DFT results

DFT (r2SCAN) predicts that tetragonal Mn3SbN (P-4m2) has a crystallographic density D_x of 6.70 g cm⁻³, a cohesion energy of 3.76 eV atom⁻¹ and an electronic DOS g(E_F) of 0.15 per eV per atom.

DFT (r2SCAN) predicts that rhombohedral CoMgH3 (R-3c) has a net magnetization of 0.0 Bohr magnetons per atom.

DFT-PBE gives orthorhombic BeP2O6 (I212121) a net magnetization of 0.0 Bohr magnetons per atom.

DFT (r2SCAN) predicts that ThCr2Si2-type BaRu2As2 (I4/mmm) has a V/N of 21 Å³/atom.